PBEsol on HSE06 geometries predicts that a substitutional W impurity at the Hf site neighboring the O vacancy in monoclinic hafnium oxide (defect charge 0, spin quantum number 1, O lattice site coordinated to 4 Hf, ⟨d⟩ = 2.20 Å, point symmetry approx. C1) has a total spin-up minus spin-down population of the Hf atoms of 0.10 electrons, a total spin-up minus spin-down population of the O atoms of 0.48 electrons and a total spin-up minus spin-down population of the W atoms of 1.43 electrons.
DD-PBE0 on HSE06 geometries predicts that a substitutional Y impurity at the Zr site neighboring the O vacancy in HZO (HfZrO4) in Pc (polar orthorhombic polymorph, (001) planes occupied alternately by hafnium and zirconium, net charge 0, electron spin 1/2, at the oxygen position averaging 2.11 Å from 1 Hf and 2 Zr, symmetry close to C1) has a total spin-up minus spin-down population of the Hf atoms of 0.26 electrons, a total spin-up minus spin-down population of the O atoms of 0.35 electrons, a total spin-up minus spin-down population of the Y atoms of 0.20 electrons and a total spin-up minus spin-down population of the Zr atoms of 0.19 electrons.
PBEsol on HSE06 geometries predicts that a substitutional Hf impurity at the Zr site neighboring a substitutional Mg impurity at the Zr site in monoclinic zirconia in P21/c (q = -1, S = 1/2, approximately C1 symmetry) (remark: this charge is never the stable one) has a total spin-up minus spin-down population of the Hf atoms of -0.01 electrons, a total spin-up minus spin-down population of the Mg atoms of 0.00 electrons, a total spin-up minus spin-down population of the O atoms of 1.04 electrons and a total spin-up minus spin-down population of the Zr atoms of -0.03 electrons.